DFT results

* fluorinated (0001) surface of α-Al2O3 with a bridging F density of 15.3 nm⁻², surface Al atom (bonded to 3 O and 2 F; 1.2 Å below the adsorbate-free surface's top heavy atom) beside reacted SiH2 (turned into FH2Si (with F from the slab, on Al)), surface coverage 0.73 nm⁻²: PBEsol ΔSCF on r2SCAN+rVV10 geometries (remark: its lab check passed, but had no case like this; its calibration, in a metal, may not carry over; other products may be lower) binding energy Eb of the aluminum 2p3/2 level with respect to the vacuum level of the surface without adsorbates (calibrated to one measured line) 81.32 eV
* clean RuAl(110), surface Al atom (bonded to 6 Ru and 2 Al, and to O of the adsorbate; 0.2 Å above the adsorbate-free surface's top heavy atom) beside reacted AlMe2(OiPr) (split into C4H10AlO (on Al and Ru) and CH3 (on Ru)), surface coverage 1.00 nm⁻²: r2SCAN ΔSCF on r2SCAN+rVV10 geometries (remark: its lab check passed, but had no case like this; its calibration, in a metal, may not carry over; other products may be lower) Al 2p3/2 XPS peak position on a Fermi-referenced binding-energy scale calibrated with one measured line 72.33 eV
* AlN(0001) with NH3 adsorbed on a quarter of the first-layer Al atoms and NH2 on all the others: PBEsol ΔSCF on r2SCAN+rVV10 geometries (remark: its lab check passed, but had no case like this; the slab has an unscreened polarization field; its calibration, in a metal, may not carry over) vacuum-referenced Al 2p3/2 XPS binding energy of the interior component at a depth of roughly 6 Å (calibrated to a single measured peak) 77.28 eV
* clean NiAl(110), surface Al atom (bonded to 6 Ni and 3 Al, and to O of the adsorbate; 0.2 Å above the adsorbate-free surface's top heavy atom; one of 2 alike) beside intact adsorbed CO2, surface coverage 1.08 nm⁻²: RPBE ΔSCF on r2SCAN+rVV10 geometries (remark: its lab check passed, but had no case like this; its calibration, in a metal, may not carry over; at best metastable, as a reacted form is lower) Al 2p3/2 XPS peak position on a Fermi-referenced binding-energy scale calibrated with one measured line 73.03 eV